With r²SCAN, we obtain for Sc2GeTe [R-3m] a first-step gravimetric H2 capacity of 0.93 %.
Calculations on Nb8Ge [Fmmm] with r²SCAN yield a first-step gravimetric H2 capacity of 0.56 %.